When a 5-layer stack of BN in Ab Bc Ca Ac Ba stacking (site order: bottom to top, uppercase = anion) is calculated with optB86b-vdW (remark: not checked against measurements), the lattice constant (fixed at the monolayer value) is 2.510 angstrom, the interlayer binding energy per van der Waals gap is 25.46 meV/Å^2, the electrostatic potential jump from the vacuum below to the vacuum above is 146.0 mV and the OOP 2D polarization (positive when pointing up) is 1.293 pC/m.